crystal & space group & case & observed & method & remark & lattice parameter c [Å] & ΔV/V [%] \\
\hline
SNF & P-421c & at 2 GPa & SNF (P-421c) at ambient pressure: a = 9.193, c = 4.299 Å (single crystal, X-ray diffraction) & r2SCAN+D3(BJ) & doubtful: two programs disagree under rev-vdW-DF2 & 3.979 & -7.852 \\